Computed values

SnGeBi4Te8, Sb(Bi) center (site 1 of 2) in a sheet, 12.5% Sb by DFT (r2SCAN) → electron affinity χ 4.21 eV
ScAuSnS2Se (010) surface (space group Cmcm), 21.0 Å film by hybrid DFT (HSE06) → electron affinity χ 3.70 eV
RbMgCrF6 (11-20) surface (space group P312), 5.2 Å film by hybrid DFT (HSE06) → electron affinity χ 3.65 eV
SiBiTe3 (space group P-31m), sheet, 1 layer by r2SCAN+rVV10 → electron affinity χ 3.81 eV
SrCaSn (110) surface (space group F-43m), 13.6 Å film by SCAN → electron affinity χ 2.83 eV
In4PAsSb2 (11-20) surface (space group P3m1), 6.6 Å film by HISS+SOC → electron affinity χ 4.07 eV
Na4OI2 (100) surface (space group I4/mmm), 4.6 Å film by r2SCAN+D4 → electron affinity χ 1.82 eV
A-type Y2O3 (space group P-3m1), (10-11) surface, 16.6 Å film by r2SCAN+D3(BJ) → electron affinity χ 1.05 eV [expt.: Y2O3 (Ia-3): electron affinity = 1.84 eV]
Mg2STe (11-20) surface (space group R3m), 12.8 Å film by PBEsol+SOC → electron affinity χ 3.45 eV
Sn2HfF8, Va(Sn)^{×} center in a sheet, 33-atom cell by DFT (r2SCAN) → electron affinity χ 2.85 eV
MgPSe3 (space group R-3), 2D sheet, 2 layers by DFT (LDA) → electron affinity χ 4.09 eV
La2PtN2 (001) surface (space group I4/mmm), 12.6 Å film by HSE12+SOC → electron affinity χ 2.53 eV
YAlO3 (110) surface (space group Pmc2_1), 11.8 Å film by DFT (PBEsol) → electron affinity χ 2.34 eV
SrGe2As2, sheet by DFT (r2SCAN) → electron affinity χ 3.68 eV
YTaO4 (110) surface (space group Pmn2_1), 9.7 Å film by TASK (remark: doubtful: the cells may differ in a second way, such as a distortion that only some of them made, so their differences needn't come from the stated change) → electron affinity χ 1.46 eV
NaMoF6 (space group Fm-3m), (001) surface, 4.2 Å film by hybrid DFT (HSE06) → electron affinity χ 4.88 eV
HoSF (100) surface (space group P4/nmm), 3.7 Å film by hybrid DFT (HSE06) → electron affinity χ 2.97 eV
Sr2SbBr (001) surface (space group I4_1/amd), 10.0 Å film by HISS+SOC → electron affinity χ 2.35 eV
ZnBi2F12 (space group P-1), 2D sheet, 2 layers by BEEF-vdW → electron affinity χ 8.40 eV
TlSbTeO6 (space group P312), (11-20) surface, 10.6 Å film by EV93 → electron affinity χ 4.36 eV
MgInBr3 (001) surface (space group Pnma), 15.1 Å film by DFT (PBEsol) → electron affinity χ 3.85 eV
Ca2SnS4 (100) surface (space group Pbam), 10.6 Å film by DFT (PBEsol) → electron affinity χ 4.79 eV
In2Ga2P3As (space group Cm), (010) surface, 10.1 Å film by r2SCAN+D3(BJ) → electron affinity χ 3.78 eV
KAuC2 (110) surface (space group P4/mmm), 14.9 Å film by optB88-vdW → electron affinity χ 3.34 eV
Hf2S2SeTe (space group Pm), sheet, 2 layers by DFT (r2SCAN) (remark: doubtful) → electron affinity χ 5.16 eV
SrTe3 (space group P-421m), (100) surface, 7.8 Å film by PBEsol+D3(BJ) → electron affinity χ 4.21 eV
Na3NbSe4 (space group I-43m), (001) surface, 14.7 Å film by TASK → electron affinity χ 3.96 eV
Mg2Zn3S3Te2 (space group R3m), (11-20) surface, 4.1 Å film by HSEsol → electron affinity χ 2.74 eV
Ge3O4 (010) surface (space group Pbam), 16.7 Å film by hybrid DFT (HSE06) → electron affinity χ 3.58 eV
RhSbO4 (010) surface (space group P2_1/c), 6.9 Å film by DFT (r2SCAN) (remark: doubtful: this method may have relaxed the cell to another structure than the given one) → electron affinity χ 5.97 eV
Mg2GeO4 (010) surface (space group Pbam), 9.0 Å film by DFT (LDA) → electron affinity χ 3.33 eV
HfTi2Se6 (space group P-31m), 2D sheet, 2 layers by r2SCAN+rVV10 → electron affinity χ 5.44 eV